Simulation summary

PBE+U predicts that Na3Ni2F7 (I4/mmm) has a total magnetic moment per atom of 0.00 μB per atom.

optB86b-vdW predicts that spinel GeFe2O4 (+1.5% isotropic strain within the (111) plane) has a total magnetic moment per atom of 1.14 μB per atom.

WC gives MnCoPt3Pd3 (P-4m2) (ε_[001] = -3.6%, uniaxial) a total magnetic moment per atom of 0.95 μB per atom.

r2SCAN gives Mg3Ni2O6 (R-3c) a total magnetic moment per atom of 0.18 μB per atom.